Computed values

compound, space group, system, functional, remark, result
AuAg6Zn2, -, "thin (110)-oriented layer, around 11 Å in thickness, indices relative to the ordered structure's axes, outermost Ag exchanged for In", HSE06, "doubtful: the cells may differ in a second way, such as a distortion that only some of them made, so their differences needn't come from the stated change", E_vac − EF 4.2 eV
MoSn4S10, C2/m, "sheet, 1 layer", LDA, -, calculated band gap Eg 0.0 eV
Sr2RuRhSi2, P-4m2, "neutral silicon-site vacancy (V_Si), relative to the pure elements, supercell of 24 atoms", r2SCAN, doubtful: it includes the strain energy of another functional's geometry, defect formation enthalpy ΔHf 3.5 eV
SrTiNiAs2, I-4m2, -, SevenNet-0 (machine-learned potential), -, incompressibility 56 GPa
Y2Mo2Ge2C, -, "thin (100)-oriented layer, around 9 Å in thickness, indices relative to the ordered structure's axes, outermost Mo exchanged for Nb", r2SCAN, -, E_vac − EF 3.4 eV
AgS2, Fmmm, "2D sheet, 1 layer thick", r2SCAN+D3(BJ), -, VBM depth below vacuum 5.8 eV
Sc2HfRu3, P4/mmm, "neutral hydrogen interstitial defect (H_i), relative to the pure elements, supercell of 24 atoms", HSE06, doubtful: it includes the strain energy of another functional's geometry, defect formation enthalpy ΔHf -1.0 eV
AlB2-type MgB2, P6/mmm, "Mo substituting for Mg, 1 in 8", PBEsol, -, energy of substitution -0.9 eV
SrMg2Ag(001) surface, Cmcm, 8.4 Å thick, PBEsol, -, E_vac − EF 3.3 eV
Sr2Rh4CuSb3, C222, "rhodium-site gold (Au_Rh) (site 1 of 3), 1 in every 12 substituted", HSE06, doubtful: it includes the strain energy of another functional's geometry, energy of substitution 1.3 eV
Zn2ZrGe2(001) surface, Cmcm, 7.6 Å thick, HISS, -, E_vac − EF 4.7 eV
AgZn4(001) surface, Immm, 13.6 Å thick, OFR2, doubtful: it includes the strain energy of another functional's geometry, surface energy 1.2 J/m²
MnAlSi, Pnma, -, HSE06, -, calculated band gap Eg 2.0 eV
Sc4AsSe4, I4/m, -, r2SCAN+SOC, -, electronic DOS in a window of about ±0.4 eV centered on the Fermi energy 0.332 states/eV per atom
Ca2Rh(101) surface, I4/mcm, 11.5 Å thick, r2SCAN, -, surface energy 0.7 J/m²
WSSe, Pm, "sheet, 2 layers", LDA, doubtful, electron affinity χ 4.3 eV